First-principles data

1. Se<sub>2</sub>S (C2), -3% biaxial strain in the (001) plane: PBE+D3(BJ) maximum distance from Se to its first-shell neighbors 2.450 Å, relative change in the (001) interplanar spacing 1.518 %
2. PbSi<sub>3</sub>C<sub>4</sub> (P3m1), -0.75% uniaxial strain along [11-20]: r²SCAN0 calculated band gap 1.79 eV
3. half-Heusler yttrium palladium bismuthide (F-43m): DFT (r2SCAN) bulk elastic modulus 86 GPa
4. Zr<sub>3</sub>WRu<sub>2</sub>Si<sub>3</sub> (Amm2), +1.5% biaxial strain in the (100) plane: DFT-PBEsol density of states within about 0.2 eV of the Fermi energy 0.353 states/eV per atom, strain energy per atom 6.336 meV atom⁻¹, mean in-plane stress σ<sub>∥</sub> (positive = tensile) 4.408 GPa